DFT results

NaLiBa<sub>2</sub>F<sub>6</sub> (space group #14) by DFT-HSE06 -> computed VBM–CBM gap 9.04 eV
Ra<sub>2</sub>SrMoO<sub>6</sub> (space group #148) by DFT-HSE06 -> net spin moment 0.00 Bohr magnetons per atom
Co<sub>3</sub>ScSnO<sub>8</sub> (space group #166), without spin polarization by r²SCAN+U -> formation energy per atom -1.80 eV per atom
FeTh<sub>2</sub>Se<sub>5</sub> (space group #15) by DFT-r2SCAN -> formation energy per atom -1.60 eV per atom
ScAl3O3N2 (space group R3m) by DFT-PBE -> net spin moment 0.00 Bohr magnetons per atom
LaY2H4 (space group R-3m) by DFT-r2SCAN -> formation energy per atom -0.66 eV per atom
BaMnO(BO3) (space group Pnma) by r²SCAN+U+rVV10 -> formation energy per atom -2.72 eV per atom
Mn<sub>2</sub>TiVO<sub>6</sub> (space group #1) by r²SCAN+U -> largest atomic magnetic moment 4.11 μ_B, net magnetization 0.00 T, FM stabilisation energy against the most favourable competing order -14.9 meV per magnetic atom
Na<sub>2</sub>SO<sub>4</sub> (space group #121) by DFT-HSE06 -> computed VBM–CBM gap 6.63 eV
MgZrOsSn (space group #216) by DFT-HSE06 -> computed VBM–CBM gap 1.03 eV
Na<sub>2</sub>Ir<sub>3</sub>B<sub>5</sub> (space group #5) by DFT-PBE -> net spin moment 0.00 Bohr magnetons per atom
CsTaCl<sub>6</sub> (space group #15) by G0W0@r²SCAN, before the exciton -> computed G0W0 band gap without excitonic effects 5.40 eV